{"compound": "α-cristobalite SiO2(101) at a surface fluorine density of 4.9 nm⁻²", "system": "ligand transfer F* + CF3COOH → CF3COO* + HF, which hands CF3COO to a top Si atom (originally bonded to 3 O and 1 F), 1.63 nm² cell", "method": "r²SCAN+rVV10", "length of the newly formed O-Si bond in the product [Å]": 1.66}